[DFT (LDA)] tetragonal YScRh2Te2 (P-4m2): mean electron effective mass = 0.33 electron masses
[DFT-r2SCAN] cubic LiTaOsSn (F-43m): mean electron effective mass = 0.42 electron masses
[mBJ] rhombohedral Mg7SnO8 (R-3m) (remark: doubtful: the gap is so narrow that the bands may be inverted): mean electron effective mass = 0.50 electron masses
[r²SCAN+D3(BJ)] C6H2I4 (P21/c): mean electron effective mass = 1.16 electron masses
[DFT-HSE06] C6H18Cr2N12 (R-3): mean electron effective mass = 3.05 electron masses
[GLLB-SC] trigonal ZrO2 (P3121), using the TiO2 cell parameters: mean electron effective mass = 0.63 electron masses
[TASK] tetragonal Pb2SnO4 (I4/mmm), under an applied pressure of 3 GPa: mean electron effective mass = 0.44 electron masses
[LAK] trigonal GaSiO3 (P-31m), under +2.25% shear between [1-100] and [0001] (remark: doubtful: the cell may not be fully relaxed): mean electron effective mass = 0.41 electron masses
[SG4] trigonal LiCaLuF6 (P3), +0.8% uniaxial strain parallel to [1-100] (remark: doubtful: the differences between the cells may be largely numerical noise or rounding): mean electron effective mass = 0.55 electron masses
[DFT-r2SCAN] cubic Y4C3 (I-43d): mean electron effective mass = 0.23 electron masses
[r²SCAN+D3(BJ)] Lu2Se3 (R-3m), on the lattice of Lu2S3: mean electron effective mass = 0.34 electron masses
[DFT-r2SCAN] cubic RbKZnS (F-43m): mean electron effective mass = 0.44 electron masses
[rev-vdW-DF2] monoclinic As2SSe2 (C2/m), under an applied pressure of 2 GPa (remark: doubtful): mean electron effective mass = 0.12 electron masses
[DFT-PBEsol] orthorhombic CaB2Se4 (Cccm), using the CaB2S4 cell parameters: mean electron effective mass = 0.39 electron masses
[DFT-r2SCAN] monoclinic CaNbVO6 (Cm), under +1.5% shear between [010] and [100] (remark: doubtful): mean electron effective mass = 2.51 electron masses
[vdW-DF-cx] rhombohedral Na4ZnAs2 (R-3m): mean electron effective mass = 0.16 electron masses
[DFT-r2SCAN] trigonal RaBi2O6 (P-31m), using the RaSb2O6 cell parameters: mean electron effective mass = 0.42 electron masses
[HLE16] tetragonal CS2 (P42/mnm), under an applied pressure of 6 GPa: mean electron effective mass = 1.42 electron masses
[DFT-HSE06] ilmenite-type LiNbO3 (R-3), +2.25% uniaxial strain parallel to [1-100] (remark: doubtful): mean electron effective mass = 2.18 electron masses
[DFT-r2SCAN] Mg2TaN3 (C2/c): mean electron effective mass = 0.61 electron masses
[DFT-r2SCAN] MgAgAlSe3 (Cm), -3% uniaxial strain along [010], other dimensions held: mean electron effective mass = 0.19 electron masses
[AK13] rhombohedral MgPb3Se2Te2 (R3m) (remark: doubtful): mean electron effective mass = 0.33 electron masses
[DFT-PBEsol] HfSiO4 (I41/amd), -1% uniaxial strain along [001] (remark: doubtful: two programs disagree under PBEsol): mean electron effective mass = 3.02 electron masses
[DFT-PBEsol] Cu3AgTiTe4 (I222), -2.4% biaxial strain in the (001) plane: mean electron effective mass = 0.80 electron masses